Simulation summary

| compound | system | method | remark | mean ICOHP per I–W bond, added I with 3 W neighbours [eV] | mean BO(I–W) by ICOBI, added I bonded to 3 W |
|---|---|---|---|---|---|
| initially bare W(110), after adsorbing 3.5 I per nm² | 0.85 nm² cell | r2SCAN+rVV10 | from a provisional projection | -1.90 | 0.34 |